formula  system  method  remark  result
clean Al(111)  surface Al atom (bonded to 6 Al, and to Cl of the adsorbate; 0.4 Å above the adsorbate-free surface's top heavy atom; one of 2 alike) beside reacted Cl2 (split into 2 × Cl (on Al)), 0.91 nm⁻² coverage  PBEsol ΔSCF on r²SCAN+rVV10 geometries  its lab check passed, but had no case like this; other products may be lower  core-level Al 2p3/2 binding energy (from the Fermi level, calibrated to one measured line) 73.02 eV; core-level Al 2p3/2 binding-energy shift (relative to the substrate's own line) 0.38 eV
hydroxylated α-Al2O3(0001), with 15.3 bridging OH per nm²  Al atom (in C2H5Al; bonded to 2 C, and to 2 O of the surface) of the adsorbed product of the step O-AlMe2* + O → O-AlMe(CH2)* + OH (earlier: AlMe3 monomer binds at O-H and loses Me as CH4), coverage 0.73 per nm²  r²SCAN ΔSCF on r²SCAN+rVV10 geometries  its lab check passed, but had no case like this; its calibration, in a metal, may not carry over; the product may have lower forms  core-level Al 2p3/2 binding energy (from the vacuum level of the adsorbate-free surface, calibrated to one measured line) 77.26 eV
Si(100)-(2×1) with one NH2 and one H coadsorbed on each dimer in a non-alternating arrangement along the row  Al atom (bonded to 3 C, and to N of the surface) of intact adsorbed AlEt3, 0.85 nm⁻² coverage  HSE06 ΔSCF on r²SCAN+rVV10 geometries  its lab check passed, but had no case like this; its calibration, in a metal, may not carry over  core-level Al 2p3/2 binding energy (from the vacuum level of the adsorbate-free surface, calibrated to one measured line) 75.98 eV